clean Cu<sub>2</sub>O(111) surface, Cl atom (bonded to Cu of the surface) of reacted SiH2Cl2 (split into ClH2Si (on Cu and O) and Cl (on Cu)), coverage 0.81 per nm² / r²SCAN+rVV10 (remark: another termination may be more stable; the surface is metastable, as it has a lower form; includes a rearrangement of the slab; other products may be lower) / distance from adsorbate Cl to the bonded surface Cu atom: 2.12 Å / height above the topmost non-hydrogen atom of the adsorbate-free surface: 1.4 Å